According to DD-RSH-CAM, Ag on Ga's site in luzonite Ga3AlAs4 [P-43m] (an ordered alloy) has a nearest-neighbour distance dNN of Ag (neighbour: As), charge -2 of 2.53 Å and a magnitude of the Ag displacement from its lattice site for defect charge -2 of 0.00 Å.